Calculations on BaPbZr2O6 (I4mm) with DFT-PBEsol yield a ρ of 7.078 g/cc, a mean nearest-neighbour distance of 2.184 Å, a cell parameter a of 5.891 Å, a c of 8.423 Å and an average Zr-site bond length (5 nearest neighbors) of 2.077 Å. Calculations on Li2 O6 Sb1 Ta1 (R3̄, No. 148) with CHGNet 0.3.0 (machine-learned potential) yield a GH of 75.19 GPa, a VRH-averaged elastic modulus E of 187.6 GPa, a second-order elastic constant C11 of 214.2 GPa, a second-order elastic constant C12 of 50.15 GPa, a second-order elastic constant C13 of 92.55 GPa and a second-order elastic constant C33 of 222.1 GPa. With PBE+U, we obtain for Co1 Mg6 Mn1 O8 (P4/mmm, No. 123) an average volume per atom of 9.9 Å3/atom. Calculations on C4 Mo1 Nb1 Ti2 (Cmm2, No. 35) with DFT-PBEsol yield an average volume per atom of 10.7 Å3/atom. Calculations on Ag1 Ta1 (Cmmm, No. 65) with DFT-PBE (remark: doubtful: it includes the strain energy of another functional's geometry) yield a formation energy per atom of 0.37 eV per atom. With DFT-PBEsol, we obtain for Al2 Cu1 Ni1 (P4/mmm, No. 123) (+3.6% biaxial strain in the (001) plane) a cell parameter a of 2.997 Å, a c of 5.578 Å, a ρ of 5.841 g/cc, a mean nearest-neighbour distance of 2.522 Å, a min. Cu–1NN distance of 2.566 Å and a d_max from Cu to its first coordination shell of 2.566 Å. With PBE+D3, we obtain for a sheet of Ga1 Se1 (+1% uniaxial strain along a shortest lattice vector) (remark: without LO-TO splitting) a top zone-centre optical mode of 303 cm^-1. With DFT-PBEsol, we obtain for ordered Sr₀.₅Ca₀.₅ZrO₃ (I4̄2m, No. 121) (+1% uniaxial strain along [001]) an average volume per atom of 13.4 Å3/atom.